[HSE06] CrB-type tantalum monoboride, chlorine dopant on a boron site (ClB), doped with 25% chlorine: N(E) within ~0.4 eV of E_F = 0.261 states/eV per atom
[AM05] TaNbCu3Al3 in P4mm: N(E) within ~0.4 eV of E_F = 0.556 states/eV per atom
[rVV10] W2TiMoSe8 in Cm, tantalum dopant on a tungsten site (TaW) (site 2 of 2), site fraction 1/4: N(E) within ~0.4 eV of E_F = 0.518 states/eV per atom
[vdW-DF-cx] 211 MAX phase Ta2AlC, silver dopant on a tantalum site (AgTa), site fraction 1/16: N(E) within ~0.4 eV of E_F = 0.332 states/eV per atom
[HSE06] Ti8C5 in R-3m, Mn substituting for Ti (3-fold site), 1 in 16: N(E) within ~0.4 eV of E_F = 0.334 states/eV per atom, spin polarization near the Fermi level = 3.27 %, total magnetization of the cell = 2.851 μ_B, maximum site-projected spin moment = 3.562 μ_B
[GFN1-xTB (tight binding)] TaW2MoS8 in P1, neutral S vacancy (site 6 of 8), 24-atom cell (remark: doubtful: the average over energy may be far from the value at the Fermi level itself, and can even change the other way): N(E) within ~0.4 eV of E_F = 0.104 states/eV per atom
[rev-vdW-DF2] CaAuAlGe in R3m: N(E) within ~0.4 eV of E_F = 0.309 states/eV per atom
[r2SCAN+SOC] Au4CuInSn6 in P1, neutral vacancy on the tin sublattice (VSn) (next to 3 Au and 1 Cu), 24-atom host supercell: N(E) within ~0.4 eV of E_F = 0.396 states/eV per atom
[PBEsol] Y5AgIn4 in P4/mmm, Ge substituting for In (14-fold site), 1 in 16: N(E) within ~0.4 eV of E_F = 0.699 states/eV per atom
[HSE06] GdNiAl in P-62m: N(E) within ~0.4 eV of E_F = 0.523 states/eV per atom, spin polarization near the Fermi level = 4.79 %, maximum site-projected spin moment = 7.155 μ_B
[vdW-DF-C09] kingstonite (Rh3S4): N(E) within ~0.4 eV of E_F = 0.291 states/eV per atom
[r²SCAN] TaSi2 in P3212, neutral Si vacancy, 27-atom cell: N(E) within ~0.4 eV of E_F = 0.278 states/eV per atom
[HSE06] HfAg3S4 in P-43m, V substituting for Hf, 1 in 4: N(E) within ~0.4 eV of E_F = 0.496 states/eV per atom
[r2SCAN-L] Sc2AgCd in Pmma: N(E) within ~0.4 eV of E_F = 0.976 states/eV per atom
[OFR2] Sc6Si2Te3Se in P-1: N(E) within ~0.4 eV of E_F = 0.380 states/eV per atom
[PBEsol] SrCuO2 in Cmcm, selenium dopant on a copper site (SeCu), site fraction 1/8: N(E) within ~0.4 eV of E_F = 0.192 states/eV per atom
[LDA] FeRhSe2 in P-4m2: N(E) within ~0.4 eV of E_F = 0.672 states/eV per atom
[SG4] Ti5O in C2/c, neutral vacancy on the oxygen sublattice (VO), 36-atom host supercell: N(E) within ~0.4 eV of E_F = 0.958 states/eV per atom
[r²SCAN] Ti6CSb in R-3, germanium dopant on an antimony site (GeSb), site fraction 1/4: N(E) within ~0.4 eV of E_F = 0.722 states/eV per atom
[PBEsol] RuZnSn4 in I4/mcm, manganese dopant on a ruthenium site (MnRu), site fraction 1/4 (remark: doubtful: the k-mesh, or the interpolation on it, may be too coarse): N(E) within ~0.4 eV of E_F = 0.220 states/eV per atom
[BEEF-vdW] Ru2NiCuAl2 in P4mm, neutral Ni vacancy, 24-atom cell: N(E) within ~0.4 eV of E_F = 0.908 states/eV per atom
[r²SCAN] Pd3Au4Bi in I4/mmm, neutral vacancy on the palladium sublattice (VPd) (next to 8 Au and 4 Bi), 32-atom host supercell: N(E) within ~0.4 eV of E_F = 0.435 states/eV per atom
[PBEsol] MnFePdNi in Cm: N(E) within ~0.4 eV of E_F = 1.380 states/eV per atom, maximum site-projected spin moment = 2.116 μ_B
[PBEsol] CaY3Al8 in R3m, Ga substituting for Al (site 3 of 4), 1 in 32: N(E) within ~0.4 eV of E_F = 0.540 states/eV per atom
[vdW-DF3-opt2] Ca3Pd2 in P4/mbm: N(E) within ~0.4 eV of E_F = 0.450 states/eV per atom
[PBEsol] ZrZnGa2 in P4/mmm: N(E) within ~0.4 eV of E_F = 0.254 states/eV per atom, arithmetic mean of the Voigt and Reuss shear moduli = 76.41 GPa, VRH Young's modulus = 187.9 GPa, elastic tensor component C11 = 212.5 GPa, elastic tensor component C12 = 64.06 GPa, elastic tensor component C13 = 65.64 GPa
[r2SCAN+rVV10] Y2CoNiB2N2 in P-4m2, neutral B-on-N antisite, 32-atom cell: N(E) within ~0.4 eV of E_F = 0.267 states/eV per atom
[HSEsol+SOC] Hf3Zr2C2N3 in C2/m, tin dopant on a zirconium site (SnZr), site fraction 1/6: N(E) within ~0.4 eV of E_F = 0.197 states/eV per atom
[r²SCAN] CaZnIn in Pnma, neutral vacancy on the indium sublattice (VIn), 24-atom host supercell: N(E) within ~0.4 eV of E_F = 0.425 states/eV per atom
[HSE12s] LaCo2BP in I4mm: N(E) within ~0.4 eV of E_F = 0.336 states/eV per atom
[r2SCAN+D4] Au3Ag3Al2 in P-62m, neutral oxygen interstitial (O(i)), 24-atom host supercell: N(E) within ~0.4 eV of E_F = 0.188 states/eV per atom
[TASK] Pd12Sn3Bi in P4/mmm, neutral bismuth-on-tin antisite defect (BiSn) (site 1 of 2), 32-atom host supercell: N(E) within ~0.4 eV of E_F = 0.336 states/eV per atom